Computed values

According to HISS, Al substituting for Ga together with added F near the amorphous SiO₂/amorphous InGaZnO₄ interface (structural model 2) (6.4 Å into the amorphous InGaZnO4 from interface 1) (remark: one site in one model; shallow levels aren't counted; the passivant doesn't stay bonded at the defect; includes a wider rearrangement of the stack; a charge that is stable in HSE06 wasn't tried in r2SCAN; its depth differs with its charge) has an equilibrium trap charge state with EF at Ev of a-InGaZnO₄ of 3 e and a q at EF = E_CBM of amorphous InGaZnO₄ of -1 e.